gaseous Mo(CO)(CNMe), name: carbonyl(methyl isocyanide)molybdenum
functional: PBE0-D3(BJ)//ωB97X-D3(BJ)
remark: a ground state's spin is unsure
VIE: 6.53 eV

gaseous GeH2(OMe)2, name: dimethoxygermane
functional: B2GP-PLYP-D3(BJ)//ωB97X-D3(BJ)
remark: not checked against measurements
VIE: 10.25 eV
adiabatic ionization energy: 9.57 eV

gaseous Hf(OEt), name: ethoxohafnium
functional: B2GP-PLYP-D3(BJ)//ωB97X-D3(BJ)
remark: not checked against measurements
VIE: 6.17 eV
adiabatic ionization energy: 5.93 eV

gaseous SbH2F, name: fluorodihydridoantimony
functional: ωB97M-V//ωB97X-D3(BJ)
remark: not checked against measurements
VIE: 10.30 eV
adiabatic ionisation potential (AIP) for forming the rearranged cation: 9.32 eV
adiabatic electron affinity EA_ad: 0.37 eV
vertical detachment energy (VDE) of the anion: 1.87 eV

gaseous AlCl(OH)2, name: chlorodihydroxoaluminium
functional: ωB97M-V//ωB97X-D3(BJ)
remark: not checked against measurements
VIE: 11.97 eV
adiabatic ionization energy: 11.09 eV
adiabatic electron affinity EA_ad: 0.33 eV
vertical detachment energy (VDE) of the anion: 1.65 eV

gaseous Ir(O2CH), name: (formato)iridium
functional: ωB97M-V//ωB97X-D3(BJ)
remark: not checked against measurements; a ground state's spin is unsure
VIE: 8.66 eV
adiabatic ionization energy: 8.04 eV
vertical electron affinity EA_v: 1.28 eV
adiabatic EA with rearrangement of the anion: 1.90 eV
vertical detachment energy (VDE) of the structurally rearranged anion: 2.31 eV

gaseous HfCl(OMe)3, name: chlorotrimethoxohafnium
functional: PBE0-D3(BJ)//ωB97X-D3(BJ)
remark: not checked against measurements
VIE: 9.57 eV
adiabatic ionization energy: 9.40 eV

gaseous RuF2Cl, name: chlorodifluororuthenium
functional: B2GP-PLYP-D3(BJ)//ωB97X-D3(BJ)
remark: not checked against measurements
VIE: 10.51 eV
adiabatic electron affinity EA_ad: 3.15 eV
vertical detachment energy (VDE) of the anion: 4.05 eV

gaseous RhF2(NH2), name: amidodifluororhodium
functional: CCSD(T)//ωB97X-D3(BJ)
remark: not checked against measurements; a ground state's spin is unsure
VIE: 10.17 eV
adiabatic ionization energy: 9.82 eV
vertical electron affinity EA_v: 2.24 eV
adiabatic electron affinity EA_ad: 2.71 eV

gaseous Bi(SiH3), name: (silyl)bismuth
functional: B2GP-PLYP-D3(BJ)//ωB97X-D3(BJ)
remark: not checked against measurements
VIE: 7.71 eV
adiabatic ionization energy: 7.53 eV
vertical electron affinity EA_v: 1.45 eV
adiabatic electron affinity EA_ad: 1.52 eV
vertical detachment energy (VDE) of the anion: 1.60 eV

gaseous TaCl(OEt), name: chloro(ethoxo)tantalum
functional: PBE0-D3(BJ)//ωB97X-D3(BJ)
remark: not checked against measurements; a ground state's spin is unsure
VIE: 7.24 eV
adiabatic ionization energy: 6.96 eV
vertical electron affinity EA_v: 0.75 eV
adiabatic electron affinity EA_ad: 0.81 eV
vertical detachment energy (VDE) of the anion: 0.94 eV

gaseous ZnMe(OSiMe3), name: methyl(trimethylsiloxo)zinc
functional: PBE0-D3(BJ)//ωB97X-D3(BJ)
remark: not checked against measurements
VIE: 9.27 eV
adiabatic ionization energy: 8.60 eV

gaseous Ge(OH)(dmamp), name: (1-dimethylamino-2-methyl-2-propoxo)(hydroxo)germanium
functional: PBE0-D3(BJ)//ωB97X-D3(BJ)
remark: not checked against measurements
VIE: 8.04 eV
adiabatic ionization energy: 7.38 eV

gaseous TiF4(NHMe2), name: (dimethylamine)tetrafluorotitanium
functional: PBE0-D3(BJ)//ωB97X-D3(BJ)
remark: not checked against measurements
VIE: 10.90 eV
adiabatic ionisation energy (cation relaxes to weakly associated fragments): 8.61 eV
vertical electron affinity EA_v: 0.31 eV
adiabatic electron affinity EA_ad: 1.03 eV
vertical detachment energy (VDE) of the anion: 1.87 eV

gaseous IF, name: iodine monofluoride
functional: ωB97M-V//ωB97X-D3(BJ)
remark: not checked against measurements
VIE: 10.43 eV
adiabatic ionization energy: 10.39 eV
vertical electron affinity EA_v: 1.19 eV
adiabatic electron affinity EA_ad: 2.14 eV
vertical detachment energy (VDE) of the anion: 3.24 eV

gaseous Ni(CO)2(OH2), name: aquadicarbonylnickel
functional: r2SCAN-D4//ωB97X-D3(BJ)
remark: not checked against measurements; the double hybrid and the other functionals disagree
VIE: 7.87 eV
adiabatic ionization energy: 7.44 eV
adiabatic EA (anion relaxes to weakly associated fragments): 0.53 eV
VDE (anion optimizes to a loose complex of fragments): 1.38 eV

gaseous SiI(OMe)3, name: iodotrimethoxysilane
functional: PBE0-D3(BJ)//ωB97X-D3(BJ)
remark: not checked against measurements
VIE: 9.37 eV
adiabatic ionization energy: 8.90 eV

gaseous Ag(C2H4), name: (ethylene)silver
functional: PBE0-D3(BJ)//ωB97X-D3(BJ)
remark: not checked against measurements
VIE: 6.42 eV
adiabatic ionization energy: 6.08 eV
vertical electron affinity EA_v: 0.61 eV
adiabatic EA (anion relaxes to weakly associated fragments): 1.15 eV
VDE (anion optimizes to a loose complex of fragments): 1.20 eV

gaseous InH2(OiPr), name: dihydrido(isopropoxo)indium
functional: ωB97M-V//ωB97X-D3(BJ)
remark: not checked against measurements
VIE: 9.32 eV
adiabatic ionization energy: 8.55 eV
vertical electron affinity EA_v: 0.07 eV
adiabatic electron affinity EA_ad: 0.71 eV
vertical detachment energy (VDE) of the anion: 1.56 eV

gaseous POBr2, name: dibromooxophosphorus
functional: r2SCAN-D4//ωB97X-D3(BJ)
remark: not checked against measurements
VIE: 9.67 eV
adiabatic ionization energy: 8.72 eV
vertical electron affinity EA_v: 2.66 eV
adiabatic electron affinity EA_ad: 3.60 eV
vertical detachment energy (VDE) of the anion: 4.11 eV

gaseous GaF3(PMe3), name: trifluoro(trimethylphosphine)gallium
functional: r2SCAN-D4//ωB97X-D3(BJ)
remark: not checked against measurements
VIE: 10.08 eV
adiabatic ionisation energy (cation relaxes to weakly associated fragments): 9.00 eV
adiabatic EA (anion relaxes to weakly associated fragments): 0.56 eV
VDE (anion optimizes to a loose complex of fragments): 3.42 eV

gaseous Si(tBu)F2, name: (tert-butyl)difluorosilicon
functional: r2SCAN-D4//ωB97X-D3(BJ)
remark: not checked against measurements
VIE: 8.33 eV
adiabatic ionization energy: 7.39 eV
vertical electron affinity EA_v: 0.85 eV
vertical detachment energy (VDE) of the anion: 2.03 eV

gaseous OsO2F, name: fluorodioxoosmium
functional: PBE0-D3(BJ)//ωB97X-D3(BJ)
remark: not checked against measurements
VIE: 10.54 eV
adiabatic ionization energy: 10.28 eV
vertical electron affinity EA_v: 2.26 eV
adiabatic electron affinity EA_ad: 2.48 eV
vertical detachment energy (VDE) of the anion: 2.82 eV

gaseous WH2F4, name: tetrafluorodihydridotungsten
functional: PBE0-D3(BJ)//ωB97X-D3(BJ)
remark: not checked against measurements
VIE: 11.78 eV
adiabatic ionisation potential (AIP) for forming the rearranged cation: 8.78 eV
vertical electron affinity EA_v: 1.99 eV
adiabatic electron affinity EA_ad: 2.47 eV
vertical detachment energy (VDE) of the anion: 3.09 eV

gaseous RuH4, name: ruthenium tetrahydride
functional: CCSD(T)//ωB97X-D3(BJ)
remark: not checked against measurements
VIE: 8.81 eV
adiabatic ionisation potential (AIP) for forming the rearranged cation: 8.10 eV
vertical electron affinity EA_v: 0.32 eV
adiabatic electron affinity EA_ad: 0.76 eV
vertical detachment energy (VDE) of the anion: 2.01 eV

gaseous TiF3(NH3), name: amminetrifluorotitanium
functional: CCSD(T)//ωB97X-D3(BJ)
remark: not checked against measurements; a large triples correction
VIE: 7.86 eV

gaseous Ni(EtCp), name: (ethylcyclopentadienyl)nickel
functional: PBE0-D3(BJ)//ωB97X-D3(BJ)
VIE: 6.48 eV

gaseous SnHMe3, name: hydridotrimethyltin
functional: CCSD(T)//ωB97X-D3(BJ)
remark: not checked against measurements
VIE: 9.93 eV
adiabatic ionization energy: 8.95 eV

gaseous InMe2(OH), name: hydroxodimethylindium
functional: PBE0-D3(BJ)//ωB97X-D3(BJ)
remark: not checked against measurements
VIE: 9.38 eV
adiabatic ionization energy: 8.52 eV
adiabatic electron affinity EA_ad: 0.42 eV
vertical detachment energy (VDE) of the anion: 1.21 eV

gaseous GaMe3(NMe3), name: trimethyl(trimethylamine)gallium
functional: B2GP-PLYP-D3(BJ)//ωB97X-D3(BJ)
remark: not checked against measurements
VIE: 8.65 eV
adiabatic ionization energy: 7.58 eV

gaseous SeO2Cl2, name: dichlorodioxoselenium
functional: B2GP-PLYP-D3(BJ)//ωB97X-D3(BJ)
remark: not checked against measurements
VIE: 12.27 eV
adiabatic ionization energy: 11.57 eV
vertical electron affinity EA_v: 1.99 eV
vertical detachment energy (VDE) of the anion: 4.70 eV

gaseous MoCl3I, name: trichloroiodomolybdenum
functional: B2GP-PLYP-D3(BJ)//ωB97X-D3(BJ)
remark: not checked against measurements
VIE: 8.21 eV
adiabatic ionization energy: 8.21 eV
adiabatic electron affinity EA_ad: 2.67 eV